Computed values

Ta(CH3)3(NH3)Cl2* → Ta(CH3)3Cl2* + NH3* on the N-terminated ε-TaN(10-11) surface by rev-vdW-DF2 => magnitude of the transition state's imaginary frequency (rigid slab) 70 cm-1, net Bader charge on the adsorbate in the transition state -0.73 e